compound & symmetry & system & theory & result \\
\hline
HfSn2Se6 & P-3m1 & - & r2SCAN+D3(BJ) & calculated electronic band gap 0.78 eV \\
Pb$_{2}$Cd$_{2}$S$_{3}$Te & Pm & uniaxial strain ε = +4.5% along [010] & optB88-vdW & average volume per atom 30.8 Å^3/atom \\